Computed values

Calculations on C15 LuRh2 (r²SCAN geometry) with LAK + Boltzmann transport with a constant mean free path (remark: the same calculation in r2SCAN missed its lab check) yield an ordinary weak-field Hall coefficient at 295 K (negative if electron-like) of 1.56 ×10⁻¹⁰ m³/C.
With LAK + Boltzmann transport with a constant mean free path, we obtain for GeP3 (R-3m) (r²SCAN geometry) (remark: the same calculation in r2SCAN missed its lab check) an ordinary weak-field Hall coefficient at 295 K (negative if electron-like) (field along a) of -2.33 ×10⁻¹⁰ m³/C, an ordinary weak-field Hall coefficient at 295 K (negative if electron-like) (field along c) of -2.00 ×10⁻¹⁰ m³/C and an ordinary weak-field Hall coefficient at 295 K (negative if electron-like) (averaged over directions) of -2.22 ×10⁻¹⁰ m³/C.
Calculations on IrLu3 (Pnma) (after r2SCAN structural relaxation, unit cell with c < a < b) with HSE06 + Boltzmann transport with a constant relaxation time (remark: the same calculation in r2SCAN missed its lab check on Hall coefficients for a constant mean free path; the mean Hall coefficient's sign depends on the scattering that is assumed) yield an ordinary weak-field Hall coefficient at 295 K (negative if electron-like) (field along a) of -3.87 ×10⁻¹⁰ m³/C, an ordinary weak-field Hall coefficient at 295 K (negative if electron-like) (field along b) of 6.49 ×10⁻¹⁰ m³/C, an ordinary weak-field Hall coefficient at 295 K (negative if electron-like) (field along c) of 3.58 ×10⁻¹⁰ m³/C and an ordinary weak-field Hall coefficient at 295 K (negative if electron-like) (averaged over directions) of 2.07 ×10⁻¹⁰ m³/C.
Calculations on AlMgY (P-62m) (r²SCAN geometry) with r2SCAN + Boltzmann transport with a constant mean free path (remark: this method missed its lab check; the mean Hall coefficient's sign depends on the scattering that is assumed; so anisotropic that a polycrystal's value can lie far from the mean) yield an ordinary weak-field Hall coefficient at 295 K (negative if electron-like) (field along a) of -37.8 ×10⁻¹⁰ m³/C, an ordinary weak-field Hall coefficient at 295 K (negative if electron-like) (field along c) of -6.82 ×10⁻¹⁰ m³/C and an ordinary weak-field Hall coefficient at 295 K (negative if electron-like) (averaged over directions) of -27.5 ×10⁻¹⁰ m³/C.
Calculations on Au4CaCd2 (I4/mmm) (r²SCAN geometry) with PBEsol + Boltzmann transport with a constant relaxation time (remark: the same calculation in r2SCAN missed its lab check on Hall coefficients for a constant mean free path; a component's sign depends on the scattering that is assumed) yield an ordinary weak-field Hall coefficient at 295 K (negative if electron-like) (field along a) of 1.93 ×10⁻¹⁰ m³/C, an ordinary weak-field Hall coefficient at 295 K (negative if electron-like) (field along c) of 4.09 ×10⁻¹⁰ m³/C and an ordinary weak-field Hall coefficient at 295 K (negative if electron-like) (averaged over directions) of 2.65 ×10⁻¹⁰ m³/C.
Calculations on LaAuSb2 (P4/nmm) (r2SCAN structure) with HSE06 + Boltzmann transport with a constant mean free path (remark: the same calculation in r2SCAN missed its lab check; without dispersion, so weakly bound layers or chains may lie too far apart; the mean Hall coefficient's sign depends on the scattering that is assumed; so anisotropic that a polycrystal's value can lie far from the mean) yield an ordinary weak-field Hall coefficient at 295 K (negative if electron-like) (field along a) of 2.09 ×10⁻¹⁰ m³/C, an ordinary weak-field Hall coefficient at 295 K (negative if electron-like) (field along c) of 3.53 ×10⁻¹⁰ m³/C and an ordinary weak-field Hall coefficient at 295 K (negative if electron-like) (averaged over directions) of 2.57 ×10⁻¹⁰ m³/C.
Calculations on C36 NbZn2 (P63/mmc) (r2SCAN structure) with LAK + Boltzmann transport with a constant mean free path (remark: the same calculation in r2SCAN missed its lab check; the mean Hall coefficient's sign depends on the scattering that is assumed) yield an ordinary weak-field Hall coefficient at 295 K (negative if electron-like) (field along a) of 5.00 ×10⁻¹⁰ m³/C, an ordinary weak-field Hall coefficient at 295 K (negative if electron-like) (field along c) of -5.76 ×10⁻¹⁰ m³/C and an ordinary weak-field Hall coefficient at 295 K (negative if electron-like) (averaged over directions) of 1.41 ×10⁻¹⁰ m³/C.
Calculations on CTi2Tl MAX phase (r²SCAN geometry) with r2SCAN + Boltzmann transport with a constant mean free path (remark: this method missed its lab check; so anisotropic that a polycrystal's value can lie far from the mean) yield an ordinary weak-field Hall coefficient at 295 K (negative if electron-like) (field along a) of 2.65 ×10⁻¹⁰ m³/C, an ordinary weak-field Hall coefficient at 295 K (negative if electron-like) (field along c) of 4.69 ×10⁻¹⁰ m³/C and an ordinary weak-field Hall coefficient at 295 K (negative if electron-like) (averaged over directions) of 3.33 ×10⁻¹⁰ m³/C.
Calculations on AlLuPd (P-62m) (r²SCAN geometry) with r2SCAN + Boltzmann transport with a constant mean free path (remark: this method missed its lab check; the bands' parts of the mean Hall coefficient nearly cancel, so unequal scattering could change even its sign; so anisotropic that a polycrystal's value can lie far from the mean) yield an ordinary weak-field Hall coefficient at 295 K (negative if electron-like) (field along a) of 0.696 ×10⁻¹⁰ m³/C, an ordinary weak-field Hall coefficient at 295 K (negative if electron-like) (field along c) of 0.496 ×10⁻¹⁰ m³/C and an ordinary weak-field Hall coefficient at 295 K (negative if electron-like) (averaged over directions) of 0.629 ×10⁻¹⁰ m³/C.
Calculations on Ca2Hg (Pnma) (r2SCAN cell and atomic positions, with c > a > b) with LAK + Boltzmann transport with a constant relaxation time (remark: the same calculation in r2SCAN missed its lab check on Hall coefficients for a constant mean free path; so anisotropic that a polycrystal's value can lie far from the mean) yield an ordinary weak-field Hall coefficient at 295 K (negative if electron-like) (field along a) of -7.33 ×10⁻¹⁰ m³/C, an ordinary weak-field Hall coefficient at 295 K (negative if electron-like) (field along b) of -10.2 ×10⁻¹⁰ m³/C, an ordinary weak-field Hall coefficient at 295 K (negative if electron-like) (field along c) of -6.17 ×10⁻¹⁰ m³/C and an ordinary weak-field Hall coefficient at 295 K (negative if electron-like) (averaged over directions) of -7.91 ×10⁻¹⁰ m³/C.
With PBEsol + Boltzmann transport with a constant mean free path, we obtain for CaZn2 (Imma) (r2SCAN-relaxed structure, a < b < c) (remark: the same calculation in r2SCAN missed its lab check; the mean Hall coefficient's sign depends on the scattering that is assumed) an ordinary weak-field Hall coefficient at 295 K (negative if electron-like) (field along a) of -1.93 ×10⁻¹⁰ m³/C, an ordinary weak-field Hall coefficient at 295 K (negative if electron-like) (field along b) of -0.559 ×10⁻¹⁰ m³/C, an ordinary weak-field Hall coefficient at 295 K (negative if electron-like) (field along c) of 1.52 ×10⁻¹⁰ m³/C and an ordinary weak-field Hall coefficient at 295 K (negative if electron-like) (averaged over directions) of -0.322 ×10⁻¹⁰ m³/C.
With PBEsol + Boltzmann transport with a constant relaxation time, we obtain for CuGe4Hf2 (Cmcm) (after r2SCAN structural relaxation, unit cell with c < a < b) (remark: the same calculation in r2SCAN missed its lab check on Hall coefficients for a constant mean free path; a component's sign depends on the scattering that is assumed; so anisotropic that a polycrystal's value can lie far from the mean) an ordinary weak-field Hall coefficient at 295 K (negative if electron-like) (field along a) of 9.28 ×10⁻¹⁰ m³/C, an ordinary weak-field Hall coefficient at 295 K (negative if electron-like) (field along b) of -0.297 ×10⁻¹⁰ m³/C, an ordinary weak-field Hall coefficient at 295 K (negative if electron-like) (field along c) of 6.83 ×10⁻¹⁰ m³/C and an ordinary weak-field Hall coefficient at 295 K (negative if electron-like) (averaged over directions) of 5.27 ×10⁻¹⁰ m³/C.
Calculations on 1T-IrTe2 (r²SCAN geometry) with HSE06 + Boltzmann transport with a constant relaxation time (remark: the same calculation in r2SCAN missed its lab check on Hall coefficients for a constant mean free path; without dispersion, so weakly bound layers or chains may lie too far apart; the mean Hall coefficient's sign depends on the scattering that is assumed) yield an ordinary weak-field Hall coefficient at 295 K (negative if electron-like) (field along a) of -0.071 ×10⁻¹⁰ m³/C, an ordinary weak-field Hall coefficient at 295 K (negative if electron-like) (field along c) of 0.906 ×10⁻¹⁰ m³/C and an ordinary weak-field Hall coefficient at 295 K (negative if electron-like) (averaged over directions) of 0.255 ×10⁻¹⁰ m³/C.
Calculations on gamma-HZr (P42/mmc) with r2SCAN + Boltzmann transport with electron-phonon scattering (remark: this method missed its lab check on Hall coefficients for a constant mean free path; so anisotropic that a polycrystal's value can lie far from the mean) yield an ordinary weak-field Hall coefficient at 295 K (negative if electron-like) (field along a) of 0.475 ×10⁻¹⁰ m³/C, an ordinary weak-field Hall coefficient at 295 K (negative if electron-like) (field along c) of 2.22 ×10⁻¹⁰ m³/C, an ordinary weak-field Hall coefficient at 295 K (negative if electron-like) (averaged over directions) of 1.06 ×10⁻¹⁰ m³/C and a phonon-limited Hall mobility at 295 K (from the means over directions) of 4.3 cm²/(V s).
Calculations on β1-InMg3 (r²SCAN geometry) with r2SCAN + spin-orbit coupling + Boltzmann transport with a constant mean free path (remark: the same calculation in r2SCAN missed its lab check) yield an ordinary weak-field Hall coefficient at 295 K (negative if electron-like) (field along a) of 1.27 ×10⁻¹⁰ m³/C, an ordinary weak-field Hall coefficient at 295 K (negative if electron-like) (field along c) of -2.29 ×10⁻¹⁰ m³/C and an ordinary weak-field Hall coefficient at 295 K (negative if electron-like) (averaged over directions) of 0.080 ×10⁻¹⁰ m³/C.
With r2SCAN + spin-orbit coupling + Boltzmann transport with a constant relaxation time, we obtain for Cs3Cu8Se6 (C2/m) (r2SCAN-optimized geometry with lattice parameters b < c < a) (remark: the same calculation in r2SCAN missed its lab check on Hall coefficients for a constant mean free path; the mean Hall coefficient's sign depends on the scattering that is assumed; so anisotropic that a polycrystal's value can lie far from the mean; numerically unsure, as it hardly conducts in one direction) an ordinary weak-field Hall coefficient at 295 K (negative if electron-like) (averaged over directions) of -4.34 ×10⁻¹⁰ m³/C.
With PBEsol + Boltzmann transport with electron-phonon scattering, we obtain for L12 Pd3Sn (Pm-3m) (remark: the same calculation in r2SCAN missed its lab check on Hall coefficients for a constant mean free path) an ordinary weak-field Hall coefficient at 295 K (negative if electron-like) of 30.1 ×10⁻¹⁰ m³/C and a phonon-limited Hall mobility at 295 K of 93 cm²/(V s).
With r2SCAN + Boltzmann transport with a constant relaxation time, we obtain for CaGe2Pd2 (I4/mmm) (r²SCAN geometry) (remark: this method missed its lab check on Hall coefficients for a constant mean free path) an ordinary weak-field Hall coefficient at 295 K (negative if electron-like) (field along a) of 1.68 ×10⁻¹⁰ m³/C, an ordinary weak-field Hall coefficient at 295 K (negative if electron-like) (field along c) of 0.188 ×10⁻¹⁰ m³/C and an ordinary weak-field Hall coefficient at 295 K (negative if electron-like) (averaged over directions) of 1.19 ×10⁻¹⁰ m³/C.
Calculations on L12 LaPb3 with PBEsol + Boltzmann transport with electron-phonon scattering (remark: the same calculation in r2SCAN missed its lab check on Hall coefficients for a constant mean free path; may not be converged) yield an ordinary weak-field Hall coefficient at 295 K (negative if electron-like) of 0.048 ×10⁻¹⁰ m³/C.
Calculations on As2CsRu2 (I4/mmm) (r²SCAN geometry) with LAK + Boltzmann transport with a constant mean free path (remark: the same calculation in r2SCAN missed its lab check; so anisotropic that a polycrystal's value can lie far from the mean) yield an ordinary weak-field Hall coefficient at 295 K (negative if electron-like) (field along a) of 4.47 ×10⁻¹⁰ m³/C, an ordinary weak-field Hall coefficient at 295 K (negative if electron-like) (field along c) of 5.66 ×10⁻¹⁰ m³/C and an ordinary weak-field Hall coefficient at 295 K (negative if electron-like) (averaged over directions) of 4.87 ×10⁻¹⁰ m³/C.
With r2SCAN + Boltzmann transport with a constant relaxation time, we obtain for Mg2Rh (I4/mmm) (r2SCAN structure) (remark: this method missed its lab check on Hall coefficients for a constant mean free path) an ordinary weak-field Hall coefficient at 295 K (negative if electron-like) (field along a) of 0.012 ×10⁻¹⁰ m³/C, an ordinary weak-field Hall coefficient at 295 K (negative if electron-like) (field along c) of 1.88 ×10⁻¹⁰ m³/C and an ordinary weak-field Hall coefficient at 295 K (negative if electron-like) (averaged over directions) of 0.634 ×10⁻¹⁰ m³/C.
With r2SCAN + spin-orbit coupling + Boltzmann transport with a constant relaxation time, we obtain for ZrSiTe (P4/nmm) (r2SCAN structure) (remark: the same calculation in r2SCAN missed its lab check on Hall coefficients for a constant mean free path; without dispersion, so weakly bound layers or chains may lie too far apart; so anisotropic that a polycrystal's value can lie far from the mean) an ordinary weak-field Hall coefficient at 295 K (negative if electron-like) (field along a) of -7.45 ×10⁻¹⁰ m³/C, an ordinary weak-field Hall coefficient at 295 K (negative if electron-like) (field along c) of 1.05 ×10⁻¹⁰ m³/C and an ordinary weak-field Hall coefficient at 295 K (negative if electron-like) (averaged over directions) of -4.62 ×10⁻¹⁰ m³/C.
With r2SCAN + spin-orbit coupling + Boltzmann transport with a constant mean free path, we obtain for Hf2Ni2Sn (P42/mnm) (r²SCAN geometry) (remark: the same calculation in r2SCAN missed its lab check; the mean Hall coefficient's sign depends on the scattering that is assumed) an ordinary weak-field Hall coefficient at 295 K (negative if electron-like) (field along a) of -5.58 ×10⁻¹⁰ m³/C, an ordinary weak-field Hall coefficient at 295 K (negative if electron-like) (field along c) of 11.5 ×10⁻¹⁰ m³/C and an ordinary weak-field Hall coefficient at 295 K (negative if electron-like) (averaged over directions) of 0.113 ×10⁻¹⁰ m³/C.
With r2SCAN + spin-orbit coupling + Boltzmann transport with a constant relaxation time, we obtain for Heusler InLuPd2 (Fm-3m) (r²SCAN geometry) (remark: the same calculation in r2SCAN missed its lab check on Hall coefficients for a constant mean free path; the mean Hall coefficient's sign depends on the scattering that is assumed) an ordinary weak-field Hall coefficient at 295 K (negative if electron-like) of 0.054 ×10⁻¹⁰ m³/C.
With LAK + Boltzmann transport with a constant mean free path, we obtain for As2Hf (Pnma) (r2SCAN cell and atomic positions, with c > a > b) (remark: the same calculation in r2SCAN missed its lab check; a component's sign depends on the scattering that is assumed; so anisotropic that a polycrystal's value can lie far from the mean) an ordinary weak-field Hall coefficient at 295 K (negative if electron-like) (field along a) of 49.4 ×10⁻¹⁰ m³/C, an ordinary weak-field Hall coefficient at 295 K (negative if electron-like) (field along b) of -48.4 ×10⁻¹⁰ m³/C, an ordinary weak-field Hall coefficient at 295 K (negative if electron-like) (field along c) of 5.59 ×10⁻¹⁰ m³/C and an ordinary weak-field Hall coefficient at 295 K (negative if electron-like) (averaged over directions) of 2.18 ×10⁻¹⁰ m³/C.
With r2SCAN + spin-orbit coupling + Boltzmann transport with a constant mean free path, we obtain for Ba3Ge16Ir4 (I4/mmm) (r²SCAN geometry) (remark: the same calculation in r2SCAN missed its lab check; a component's sign depends on the scattering that is assumed) an ordinary weak-field Hall coefficient at 295 K (negative if electron-like) (field along a) of 11.9 ×10⁻¹⁰ m³/C, an ordinary weak-field Hall coefficient at 295 K (negative if electron-like) (field along c) of -0.636 ×10⁻¹⁰ m³/C and an ordinary weak-field Hall coefficient at 295 K (negative if electron-like) (averaged over directions) of 7.71 ×10⁻¹⁰ m³/C.
With r2SCAN + spin-orbit coupling + Boltzmann transport with a constant mean free path, we obtain for AgCu4Zr (F-43m) (r²SCAN geometry) (remark: the same calculation in r2SCAN missed its lab check; the mean Hall coefficient's sign depends on the scattering that is assumed) an ordinary weak-field Hall coefficient at 295 K (negative if electron-like) of 0.739 ×10⁻¹⁰ m³/C.
With HSE06 + Boltzmann transport with a constant relaxation time, we obtain for C4OsSc3 (C2/m) (r2SCAN-optimized geometry with lattice parameters b < c < a) (remark: the same calculation in r2SCAN missed its lab check on Hall coefficients for a constant mean free path; may not be converged; so anisotropic that a polycrystal's value can lie far from the mean) an ordinary weak-field Hall coefficient at 295 K (negative if electron-like) (averaged over directions) of 1.69 ×10⁻¹⁰ m³/C.
Calculations on CaCu2Sn2 (C2/m) (r2SCAN-optimized geometry with lattice parameters b < c < a) with LAK + Boltzmann transport with a constant mean free path (remark: the same calculation in r2SCAN missed its lab check) yield an ordinary weak-field Hall coefficient at 295 K (negative if electron-like) (averaged over directions) of 2.31 ×10⁻¹⁰ m³/C.
Calculations on GaLuPt (Pnma) (r2SCAN cell and atomic positions, with c > a > b) with PBEsol + Boltzmann transport with a constant relaxation time (remark: the same calculation in r2SCAN missed its lab check on Hall coefficients for a constant mean free path; a component's sign depends on the scattering that is assumed; so anisotropic that a polycrystal's value can lie far from the mean) yield an ordinary weak-field Hall coefficient at 295 K (negative if electron-like) (field along a) of 4.06 ×10⁻¹⁰ m³/C, an ordinary weak-field Hall coefficient at 295 K (negative if electron-like) (field along b) of 2.15 ×10⁻¹⁰ m³/C, an ordinary weak-field Hall coefficient at 295 K (negative if electron-like) (field along c) of 0.817 ×10⁻¹⁰ m³/C and an ordinary weak-field Hall coefficient at 295 K (negative if electron-like) (averaged over directions) of 2.34 ×10⁻¹⁰ m³/C.
Calculations on As2W (C2/m) (r2SCAN-optimized geometry with lattice parameters b < c < a) with r2SCAN + Boltzmann transport with a constant mean free path (remark: this method missed its lab check; a component's sign depends on the scattering that is assumed; the bands' parts of the mean Hall coefficient nearly cancel, so unequal scattering could change even its sign; so anisotropic that a polycrystal's value can lie far from the mean) yield an ordinary weak-field Hall coefficient at 295 K (negative if electron-like) (averaged over directions) of -1.34 ×10⁻¹⁰ m³/C.
Calculations on B4Ir3Sc (P63/m) (r²SCAN geometry) with LAK + Boltzmann transport with a constant relaxation time (remark: the same calculation in r2SCAN missed its lab check on Hall coefficients for a constant mean free path) yield an ordinary weak-field Hall coefficient at 295 K (negative if electron-like) (field along a) of 53.4 ×10⁻¹⁰ m³/C, an ordinary weak-field Hall coefficient at 295 K (negative if electron-like) (field along c) of 17.0 ×10⁻¹⁰ m³/C and an ordinary weak-field Hall coefficient at 295 K (negative if electron-like) (averaged over directions) of 41.3 ×10⁻¹⁰ m³/C.